DFT results

Within r2SCAN molecular dynamics, one impact of a neutral 50 eV Ar atom on p(2×2) asymmetric-dimer model of clean Si(100) (incident at 55° from the normal, on a line that passes 1.52 Å from Si 0.7 Å below the top and 1.34 Å from Si 1.4 Å below the top, slab at 0 K, depths below the host's highest atom, negative above it) (remark: one trajectory, not a mean) is found to have a projectile–nearest-atom separation at 0.8 fs of 3.82 Å, a projectile–nearest-atom separation at 5 fs of 3.50 Å, a projectile–nearest-atom separation at 9.2 fs of 3.28 Å, a projectile–nearest-atom separation at 13.4 fs of 3.18 Å, a projectile–nearest-atom separation at 17.6 fs of 3.22 Å and a projectile–nearest-atom separation at 21.8 fs of 2.89 Å.